Simulation summary

[r²SCAN + SOC] ordered Hg0.5Cd0.5Te [Pmn21] (remark: The undoped crystal's own electrons and holes change the coefficient by 10 μV/K or more up to 10¹⁸ per cm³ at 300 K, up to 10¹⁹ at 600 K and up to 10²⁰ at 900 K, and the second set's often at heavier doping and lower temperature too. Those values, of which some even have their sign reversed, hang on the gap, and on giving electrons and holes the same relaxation time. r2SCAN usually makes a gap too narrow. HSE06 gives these bands a gap of 0.45 eV): S (undoped, τ ∝ 1/DOS, 300 K) = -164 μV K⁻¹, S (undoped, τ ∝ 1/DOS, 600 K) = -81 μV K⁻¹, S (undoped, τ ∝ 1/DOS, 900 K) = -61 μV K⁻¹
[r²SCAN+U + SOC] CdI2-type NiO2 (remark: The undoped crystal's own electrons and holes change the coefficient by 10 μV/K or more up to 10¹⁸ per cm³ at 900 K, and the second set's often at heavier doping and lower temperature too. Those values hang on the gap, and on giving electrons and holes the same relaxation time. HSE06 gives these bands a gap of 2.49 eV): S (undoped, τ ∝ 1/DOS, 900 K) = -690 μV K⁻¹
[HSE06 + SOC] Cu2GeS3 [Imm2]: S (undoped, τ ∝ 1/DOS, 600 K) = -400 μV K⁻¹, S (undoped, τ ∝ 1/DOS, 900 K) = -266 μV K⁻¹
[r²SCAN + SOC] ThCuPO [P4/nmm] (remark: The undoped crystal's own electrons and holes change the coefficient by 10 μV/K or more up to 10²⁰ per cm³ at 300 K, up to 10²⁰ at 600 K and up to 10²⁰ at 900 K, and the second set's often at heavier doping and lower temperature too. Those values hang on the overlap, and on giving electrons and holes the same relaxation time. r2SCAN can close a real gap): S (undoped, τ ∝ 1/DOS, 300 K) = -5 μV K⁻¹, S (undoped, τ ∝ 1/DOS, 600 K) = -19 μV K⁻¹, S (undoped, τ ∝ 1/DOS, 900 K) = -26 μV K⁻¹